Computed values

| formula | system | theory | remark | occupied defect-state KS energy minus CBM energy, charge 0 [eV] |
|---|---|---|---|---|
| missing oxygen atom in amorphous In-Ga-Zn oxide with In, Ga and Zn in the atomic ratio 10:1:1 | mean of the values at the individual sites | r²SCAN | a learned potential made the glass; probably too shallow; leaves out levels buried in the valence band, so may be too shallow; some of its traps are shallow in r2SCAN, and may ionise in a larger cell | -0.39 |
| V_O in low-density a-InGaZnO₄ (5.53 g/cm³) | site-averaged, N = 4, O-site neighbors: 1 In, 1 Ga, 1 Zn | HSE | a learned potential made the glass; probably too shallow; leaves out levels buried in the valence band; some of its traps are shallow in r2SCAN, and may ionise in a larger cell | -1.31 |